{"formula": "aqueous conversion of [GaF5]²⁻ (trigonal bipyramidal, singlet) to [GaF5(H2O)]²⁻ (octahedral, singlet)", "case": "balanced by liquid water", "xc": "PBE0-D3(BJ)/SMD//B3LYP-D4 with no outer waters", "remark": "not checked against measurements", "ΔG° at 25 °C [kJ/mol]": 17.2}
{"formula": "the aqueous conversion of [Mn(HO2)3(H2O)3]⁻ (distorted octahedral, sextet, ligand bound by 2 O and 1 OH, protonated at O ×2 and coordinated O) to [Mn(HO2)3(H2O)2]⁻ (trigonal bipyramidal, sextet, ligand bound by 3 O, protonated at O ×3)", "case": "balanced by liquid water; ligand, in any protonation state: peroxide", "xc": "ωB97M-V/SMD//B3LYP-D4 with no outer waters", "remark": "not checked against measurements", "ΔG° at 25 °C [kJ/mol]": -9.2}
{"formula": "the aqueous conversion of [Ce(C3H3O4)(OH)(H2O)6]²⁺ (square antiprismatic, singlet, ligand bound by 1 carboxyl O, protonated at carboxyl O) to [Ce(C3H2O4)(H2O)7]²⁺ (tricapped trigonal prismatic, singlet, ligand bound by 2 carboxyl O)", "case": "balanced by liquid water; ligand, in any protonation state: malonate", "xc": "ωB97M-V/SMD//B3LYP-D4 with no outer waters", "remark": "not checked against measurements", "ΔG° at 25 °C [kJ/mol]": 16.0}
{"formula": "the aqueous conversion of [Co(C2H6O7P2)(H2O)4] (octahedral, quartet, ligand bound by 2 phosphoryl O, protonated at alcohol O and phosphoryl O ×2) to [Co(C2H6O7P2)(H2O)5] (octahedral, quartet, ligand bound by 1 phosphoryl O, protonated at alcohol O and phosphoryl O ×2)", "case": "balanced by liquid water; ligand, in any protonation state: 1-hydroxyethane-1,1-diphosphonate", "xc": "LC-ωPBE-D3(BJ)/SMD//B3LYP-D4 with no outer waters", "remark": "not checked against measurements", "ΔG° at 25 °C [kJ/mol]": 10.1}